Simulation summary

α-aluminum oxide (R-3c), point defect V_O^0, O-rich growth conditions by HSE06 -> E_form 7.13 eV
tetragonal Li3VO4 (lithium orthovanadate) (I-42m), point defect Va_O^0, O-rich growth conditions by PBEsol -> E_form 5.52 eV
cubic Ba2ScWO6 (Fm-3m), point defect V_O^0, O-rich growth conditions by r²SCAN -> E_form 6.57 eV
triclinic Na2Ca6Mn8Si15H3O42(BO3) (P1), point defect V_Si^0, Si-rich growth conditions by r²SCAN+U -> E_form 0.87 eV
cubic Ba8ScHf3Ta4O24 (Pm-3m), point defect V_O^0, O-rich growth conditions by r²SCAN -> E_form 7.07 eV
triclinic K18Ni10Sn11O40 (P1), point defect V_Sn^0, Sn-rich growth conditions by r²SCAN+U -> E_form 1.64 eV
orthorhombic Cu2SnSeS2 (Cmc21), point defect V_Cu^0, Cu-rich growth conditions by r²SCAN -> E_form 0.56 eV
monoclinic LiBTeO5 (P21/c), point defect V_O^0, O-rich growth conditions by r²SCAN -> E_form 2.22 eV
monoclinic BaLaNiPaO6 (Pc), point defect V_O^0, O-rich growth conditions by r²SCAN+U -> E_form 6.12 eV
monoclinic Be4TiN4 (C2/c), point defect V_N^0, N-rich growth conditions by r²SCAN -> E_form 3.56 eV
monoclinic AgCuIn2Te2Se2 (C2), point defect V_Te^0, Te-rich growth conditions by r²SCAN+rVV10 -> E_form 1.81 eV
Er2NiRhSb2 (P-4m2), neutral Rh vacancy, Rh-rich by r²SCAN+rVV10 -> E_form 0.60 eV
BaPtSi3 (I4mm), neutral Ba vacancy, Ba-rich by r²SCAN -> E_form 3.63 eV
Sr14Ni7O27 (Immm), neutral O vacancy, O-rich by r²SCAN+U -> E_form 0.29 eV
trigonal MgAl2ZrN4 (P-3m1), point defect V_N^0, N-rich growth conditions by r²SCAN -> E_form 3.74 eV
monoclinic AgGe3Te4 (Pm), point defect V_Te^0, Te-rich growth conditions by r²SCAN+rVV10 -> E_form 1.42 eV
hexagonal AlNbN2 (P63/mmc), point defect V_N^0, N-rich growth conditions by r²SCAN -> E_form 4.74 eV
trigonal Sr4Cd2As2Se3 (P-3m1), point defect V_Se^0, Se-rich growth conditions by r²SCAN+rVV10 -> E_form 5.18 eV
tetragonal ZnBe3Te4 (I-42m), point defect V_Zn^0, Zn-rich growth conditions by r²SCAN+rVV10 -> E_form 2.67 eV
orthorhombic Sr3ScAlN4 (Pnna), point defect V_N^0, N-rich growth conditions by r²SCAN+rVV10 -> E_form 3.69 eV
tetragonal Sr2FeMoO6 (strontium ferromolybdate) (I4/m), point defect V_O^0, O-rich growth conditions by r²SCAN -> E_form 4.77 eV
tetragonal GaRh2O6 (P42/mnm), point defect V_O^0, O-rich growth conditions by r²SCAN -> E_form 2.32 eV
tetragonal CaPbN (P4/nmm), point defect V_N^0, N-rich growth conditions by r²SCAN+rVV10 -> E_form 0.22 eV
NaHf2N3 (Fddd), neutral N vacancy, N-rich by r²SCAN -> E_form 3.16 eV